DD-PBE0 on HSE06 geometries predicts that Ir on Al's site in α-Al2O3 in R-3c (charge +2, spin 1, about C1 symmetry, nucleus: Al with 6 O at 1.79 to 2.12 Å, 2.89 Å from the atom with the most spin) (remark: the isotropic part lacks core polarization) has an isotropic ²⁷Al hyperfine coupling a of 4.91 MHz and an axial ²⁷Al hyperfine coupling b (A∥ = a + 2b) of 1.05 MHz.